Task: estimate the optB88-vdW//rev-vdW-DF2 result for CH3CHCH on Ru(10-11) (remark: the same calculation in rev-vdW-DF2 missed its lab check).
Answer: E_form using CH4 gas and H2 gas as references 1.60 eV